RbGeTaS5 in P-1; hybrid DFT (HSE06); computed band gap 1.65 eV [measured: band gap 1.92 eV (triclinic)]
Na6SnO5 in I4mm; hybrid DFT (HSE06); computed band gap 3.44 eV